Computed values

FePt2Ni (space group P4/mmm) by r²SCAN => magnetic moment per atom 1.3 Bohr magnetons per atom
CuGaSeS (space group I2_12_12_1), m/n superlattice, m = 1, n = 1 by BLYP => hole conductivity effective mass (directional harmonic mean) 0.173 m₀